crystal; system; theory; remark; result
bare RuAl(110); "surface Ru atom (bonded to H, 6 Al and 4 Ru; level with the adsorbate-free surface's top heavy atom) beside intact adsorbed SiH3(NiPr2), coverage 1.00 per nm²"; PBEsol ΔSCF on r2SCAN+rVV10 geometries; "its lab check passed, but had no case like this; its calibration, in a metal, may not carry over; at best metastable, as a reacted form is lower"; core-level Ru 3d5/2 binding energy (from the Fermi level, calibrated to one measured line) 278.65 eV
clean Ru(0001); "surface Ru atom (bonded to 9 Ru, and to Al and C of the adsorbate; 0.1 Å above the adsorbate-free surface's top heavy atom; one of 3 alike) beside intact adsorbed AlMe3, at a coverage of 0.99/nm²"; r2SCAN ΔSCF on r2SCAN+rVV10 geometries; "its lab check passed, but had no case like this; at best metastable, as a reacted form is lower"; "core-level Ru 3d5/2 binding energy (from the Fermi level, calibrated to one measured line) 279.70 eV; core-level Ru 3d5/2 binding-energy shift (relative to the substrate's own line) -0.30 eV; initial-state part of the Ru 3d5/2 shift (relative to the substrate's own line) -0.28 eV; final-state (screening) part of the Ru 3d5/2 shift (relative to the substrate's own line) -0.02 eV"